First-principles data

compound & symmetry & system & method & remark & result \\
\hline
hydroxylated monoclinic HfO₂(1̄11) with 2.3 terminal and 2.3 bridging OH/nm² & - & reaction (O)2Hf(NEtMe)2* + H2O → (O)2Hf(NEtMe)(OH)* + HNEtMe (co-reactant's ligand exchange; following O-H* + Hf(NEtMe)4 → O-Hf(NEtMe)3* + HNEtMe and then O-H* + O-Hf(NEtMe)3* → (O)2Hf(NEtMe)2* + HNEtMe; the grafted Hf is bonded to three O of the surface), 1.31 nm² surface cell & RPBE//r2SCAN+rVV10 & r2SCAN+rVV10 missed its lab check on barriers; the path ends above the lowest product, and the step's own rise may be far lower & overall barrier (largest rise from any state to a later one, desorption included) 0.64 eV \\
gallium antimonide (GaSb) & F4̄3m, No. 216 & interstitial fluorine at the 90° Shockley partial with an gallium core, Burgers vector 1/6⟨112⟩, line along ⟨110⟩, glide plane (111), core structure: glide set, with the double-period reconstruction, one defect per 17.3 Å of line & DFT-r2SCAN & - & distance from F to its nearest atom (in the bulk, charge -1) 2.02 Å; Löwdin charge of F (in the bulk, charge -1) -0.56 e \\
indium zinc oxide (amorphous, 1 In per 2 Zn) & - & O atom (bonded to 2 In and 2 Zn; 1.93 Å from the defect) at interstitial H (charge +1; as a hydroxyl; nearest metals Zn at 2.3 Å, Zn at 2.5 Å, In at 2.7 Å, In at 2.7 Å and In at 2.7 Å) & LAK on r2SCAN geometries & such values missed their lab check; a learned potential made the glass & quadrupole coupling C_Q of ¹⁷O 2.00 MHz \\
fluorinated α-Al2O3(0001), with 10.2 F per nm² & - & ligand transfer F* + HI → I* + HF, which hands I to a top Al atom (originally bonded to 2 O and 2 F), 1.37 nm² cell & r2SCAN+rVV10 & this method missed its lab check on barriers; a lower path may exist; a more strongly bound state lies off this path; the starting site has a lower form & overall barrier (largest rise from any state to a later one, desorption included) 0.62 eV \\
W grain-boundary diffusion in bcc Mo, Σ9 (221)/[11̄0] symmetric tilt boundary & - & - & DFT-PBEsol & the same calculation in r2SCAN missed its lab check & segregation energy from its most stable site in bulk Mo (negative if bound) 0.00 eV \\
bixbyite indium(III) oxide & - & Zn_In-Hᵢ, In site in a shell of 6 O, mean radius 2.19 Å, charge states +1 and 0 with net moments of 1 μB and 0 μB respectively, the +1 state being metastable & HISS & the carrier changes its orbital on the way; such barriers missed their lab check, and real ones can be far lower & classical capture barrier from the configuration-coordinate curves (electron capture at charge +1) 0.27 eV; Marcus capture barrier (electron capture at charge +1) 0.47 eV \\
4H-SiC & P63mc & S on C's site next to Ti on Si's site, 4H polytype, charge +1, Cs but nearly C3v symmetry & PBEsol at r2SCAN's lattice & - & mean distance from S to 3 Si neighbours (for the defect's S) 2.184 Å \\
reaction of the OH⁻ anion with In(OH)₂(H₂O)–AsH₂ (model compound for InAs) that cleaves the In–As linkage in water & - & 1 extra explicit H2O, etchant concentration 1 mol/L, hydrolytic mechanism & LC-ωPBE-D3(BJ)/SMD//B3LYP-D4 & this method missed its lab check; the change with temperature is unreliable; the metal has fewer neighbors than in many solids, so may react far more easily than its film; the metal may hold too few waters; with so few waters the barrier may be far off; ωB97M-V's barriers on metals are below measured ones & log10 of the Eyring rate per bond in s⁻¹ (80 °C, 1 mol/L of etchant) -2.6 \\
amorphous Al2O3 on amorphous In3GaZn2O8 & - & O atom (bonded to 1 Ti at 1.74 Å, 1 Al at 1.97 Å and 1 In at 2.44 Å; bonded to the added Ti; 0.7 Å into the amorphous In3GaZn2O8 from the interface) at Ti on In's site with added H (charge +2; 1.9 Å into the amorphous In3GaZn2O8 from the interface) in a stack & PBEsol ΔSCF on HSE06 geometries & atoms' shifts narrowly missed their lab check; one small model of the interface & core-level O 1s binding-energy shift (relative to the same atom without the defect) 0.84 eV; initial-state part of the O 1s shift (relative to the same atom without the defect) 1.06 eV; final-state (screening) part of the O 1s shift (relative to the same atom without the defect) -0.22 eV \\
freestanding anatase-phase (I41/amd) TiO₂ nanosheet with (101) faces and 6 cation layers & - & 2×1, no adsorbates, 2 Ga_Ti + 1 V_O / 39 Å², dopants in the outermost cation layer & r2SCAN+rVV10 & not checked against measurements; the k-mesh can miss a band edge & ionisation energy (face near the dopants) 7.25 eV; ionisation energy (far face) 7.71 eV; electron affinity (face near the dopants) 4.61 eV; electron affinity (far face) 5.07 eV; calculated band gap (counting any surface states) 2.63 eV \\
amorphous InGaZnO₄ slab bearing 6.9 OH per square nanometer of surface & - & band of the twist of SiH2 bonded to N and O (one mode per cell) at the reacting site before the step O-H* + O-SiH2(NEt2)* → (O)2SiH2* + HNEt2 (earlier: SiH2(NEt2)2 binds at O-H and loses NEt2 as HNEt2), cell area 1.2 nm² & r2SCAN+rVV10 & not checked against measurements; one small patch, and a learned potential made the glass & infrared intensity (per cell, field normal to the surface) 0.8 km/mol \\
amorphous phase of In-Ga-Zn-O with 2:3:1 cation stoichiometry & - & Ga atom (neighbours O at 1.86, 1.86 and 1.88 Å; nearest metal Ga at 2.82 Å; 1.63 Å from the defect) with the most spin in its sphere at an O vacancy with one H 2.3 Å away (charge 0; as H on metal; the missing O was bonded to 2 Ga and 1 Zn; the metals nearest to the vacant site are Ga at 1.6 Å, Zn at 2.6 Å, Ga at 2.9 Å, Zn at 3.4 Å and Ga at 3.4 Å) & DFT-r2SCAN & not checked against measurements; a learned potential made the glass; this method's Ga and In couplings were 30 to 70% too small in two measured radicals; the isotropic part lacks core polarization; this form is never the stable one in HSE06 & isotropic ⁶⁹Ga hyperfine coupling 3389 MHz; principal ⁶⁹Ga hyperfine value (smallest in size) 3308 MHz; principal ⁶⁹Ga hyperfine value (middle in size) 3309 MHz; principal ⁶⁹Ga hyperfine value (largest in size) 3550 MHz \\
Si-terminated C49-TiSi₂(021) with subsurface interstitial O & - & axes a < c < b, 1.2 O atoms/nm², most stable site 2.37 to 4.73 Å deep & rev-vdW-DF2 & this method missed its lab check on pure metals; the real surface would probably be partly covered by its own adatoms & absorption energy (O taken from gaseous H2O minus H2, negative if exothermic) 1.49 eV; energy relative to O on the surface 2.85 eV \\
diffusion of the pair of substitutional Cl and a vacancy on Al sites along the Σ5 (310)[001] symmetric tilt grain boundary in θ-CuAl2 & - & - & DFT-r2SCAN & not checked against measurements; a path might leave an antisite behind & migration barrier (along [1-30]) 2.60 eV; migration barrier in the easiest direction minus the bulk's 0.28 eV; migration barrier in the easiest direction minus the bulk's, plus the segregation energy -1.32 eV \\
gaseous Zn(SiMe3)2 & - & name: bis(trimethylsilyl)zinc & binary-encounter-Bethe (BEB) theory on Hartree-Fock orbitals with an ωB97M-V threshold & this method missed its lab check & peak total electron-impact ionization cross section 27.8 Å² \\
bare (111)-oriented gold surface & - & Cl atom (bonded to 3 Au of the surface) of the adsorbed product of the step MoCl5 → MoCl4* + Cl*, θ = 0.86 nm⁻² & RPBE ΔSCF on r2SCAN+rVV10 geometries & its lab check passed, but had no case like this; the real surface's full reconstruction is left out; the product may have lower forms & core-level Cl 2p3/2 binding energy (from the Fermi level, calibrated to one measured line) 197.47 eV \\
non-crystalline Ga₂O₃ & - & O atom (bonded to 4 Ga at 1.84 to 2.22 Å), melt-quench model no. 8, without defects & DFT-r2SCAN & such values missed their lab check; a learned potential made the glass & quadrupole coupling C_Q of ¹⁷O -3.35 MHz; field-gradient asymmetry η 0.70 \\
M-phase (P21/c) ZrO₂ (111) film with 6 layers of metal ions and vacuum on both sides & - & bare, defects per 49 Å²: 2 Y on Zr and 1 V_O, dopant position: cation layer 1 (surface) & PBEsol on r2SCAN+rVV10 geometries & the same calculation in r2SCAN+rVV10 missed its lab check & segregation energy from the film's middle (negative if favorable) -0.787 eV per Y \\
bare (110)-oriented tungsten surface & - & O atom (bonded to C and Al, and to W of the surface) of intact adsorbed AlMe2(OiPr), θ = 0.88 nm⁻² & r2SCAN ΔSCF on r2SCAN+rVV10 geometries & not checked against measurements; at best metastable, as a reacted form is lower & core-level O 1s binding-energy shift (relative to O bonded to C and Al in gaseous AlMe2(OiPr), after adding the adsorbate-free surface's work function) -0.22 eV; initial-state part of the O 1s shift (relative to O bonded to C and Al in gaseous AlMe2(OiPr), after adding the adsorbate-free surface's work function) 2.58 eV; final-state (screening) part of the O 1s shift (relative to O bonded to C and Al in gaseous AlMe2(OiPr), after adding the adsorbate-free surface's work function) -2.80 eV \\
alpha-gallium nitride & - & Cd_Ga-Mg_Ga, charge -1, spin 1/2, about Cs symmetry, nucleus: Cd with 4 N at 2.14 to 2.25 Å, part of the defect, 2.25 Å from the atom with the most spin & PBEsol on HSE06 geometries & - & net spin on the atom (in its Voronoi cell) 0.046 electrons \\
reaction Al(CH3CH(CH2)CH3)3* → Al(CH3CH(CH2)CH3)2* + CH3CH(CH2)CH3* on Al/Sc-terminated Al3Sc(111) precovered with 2.0 (MeCp) per nm² & - & surface cell area 2.03 nm² & optB88-vdW//rev-vdW-DF2 & the same calculation in rev-vdW-DF2 missed its lab check on clean surfaces' barriers; the surface itself rearranges & activation barrier from the adsorbed reactant 0.38 eV \\
ruthenium (Ru) & P6₃/mmc, No. 194 & Mn_Ru-N_i pair, supercell of 96 sites, pair distance 1.90 Å, 2 shared host neighbours, N with 5 neighbouring Ru & DFT-r2SCAN & the functionals find different magnetic states & magnetic moment of Mn 3.02 μB; magnetic moment of N 0.05 μB \\
α-cristobalite SiO2(101) with 4.9 single silanols per nm² & - & band of the torsion of OH bonded to Si (one mode per cell) at the reacting site after the step O-HfCl3* + iPrOH → O-HfCl2(OiPr)* + HCl (earlier: HfCl4 binds at O-H and loses Cl as HCl), 1.6 nm² cell & rev-vdW-DF2 & not checked against measurements; the product may have lower forms & infrared intensity (per cell, field normal to the surface) 3.0 km/mol \\
gas-phase ScHCl₂···SiH₄ adduct formed prior to ligand exchange to ScH₂Cl and SiH₃Cl & - & total electron spin 0 & ωB97X-D3(BJ) & - & entropy at 298 K and 1 bar relative to the separated reactants -118.1 J/(mol K); Sc-Si distance (additional bond between the two reactants) 3.05 Å; Sc-Si Mayer bond order (additional bond between the two reactants) 0.23; total Hirshfeld charge on the first reactant's atoms -0.17 e \\